DFT results

[HISS] monoclinic BiInTe3 (space group P21/m): theoretical E_g = 1.02 eV